When ordered In0.25Ga0.25Al0.5Sb (Pmm2) is calculated with GGA-PBEsol, the hole mass (harmonic mean over directions) is 0.088 m_e, the shear modulus (Hill average) is 27.21 GPa and the Young's modulus (Hill average) is 69.19 GPa.